Computed values

DFT-LDA run on polar orthorhombic (Pca21) Hf0.5Zr0.5O2 with Al on 3.12% of the cation sites and F on 1.56% of the anion sites, stress-free, one quasi-random Zr16Hf15AlO63F cell, single domain, axis 1 the long one and 3 along the polarization as counted from fluorite (remark: not checked against measurements) finished: stress-form piezoelectric constant (e33) = -1.62 C/m2, stress-form piezoelectric constant (e31) = -1.42 C/m2, stress-form piezoelectric constant (e32) = -1.59 C/m2, stress-form piezoelectric constant (e15) = -0.23 C/m2, stress-form piezoelectric constant (e24) = 0.71 C/m2
r2SCAN+rVV10 run on H-precovered 4H-SiC(000-1) surface with bilayer steps, bare only where the reaction needs open sites, reaction SiHCl3(g) → SiHCl2* + Cl* (dissociative adsorption; SiHCl2 goes to the C atom and Cl to the Si atom) at an atom of a step's edge and a top atom bonded to it (bare Si and bare C), 2.62 nm² cell finished: transition-state interatomic distance of the Si–C bond made in the reaction = 3.00 angstrom, transition-state interatomic distance of the Cl–Si bond made in the reaction = 2.73 angstrom, d(Si–Cl) at the TS (bond cleaved) = 2.10 angstrom, lower-bound estimate of the transition structure's imaginary frequency = 55 cm^-1